triclinic W2La2O9 (010) (space group P-1), terminated by W over 2 O
functional: r2SCAN
outer atoms move out from slab middle (W): -0.28 Å

orthorhombic Mn2WB4 (112) (space group Immm), terminated by B over MnB
functional: r2SCAN
outer atoms move out from slab middle (B): -0.07 Å

orthorhombic TcPuB4 (100) (space group Pbam), terminated by B (out of PuTcB2) over B, PuTcB (out of PuTcB2) and B
functional: r2SCAN
outer atoms move out from slab middle (B): -0.35 Å

tetragonal NiCoCaSi2 (001) (space group I-4m2), terminated by half a plane of Ca over Si
functional: r2SCAN
outer atoms move out from slab middle (Ca): -0.16 Å

Y3SbO7 (space group Cmcm), (011) surface, ending in O over 2 O
functional: r2SCAN
outer atoms move out from slab middle (O): -0.03 Å

La5Pt2O12 (space group C2/m), (100) surface, ending in 2 La over 2 O
functional: r2SCAN
outer atoms move out from slab middle (La): -0.26 Å

AgGaSe2 (space group Pmn21), (110) surface, ending in Ga (out of GaSe) over Se (out of GaSe) and Se
functional: r²SCAN+rVV10
outer atoms move out from slab middle (Ga): -1.97 Å

wurtzite-derived Mg2SbN3 (space group Cmc21), (110) surface, ending in MgSbN2 over MgN
functional: r2SCAN
outer atoms move out from slab middle (Sb): -0.18 Å
outer atoms move out from slab middle (Mg): -0.11 Å
outer atoms move out from slab middle (N): -0.03 Å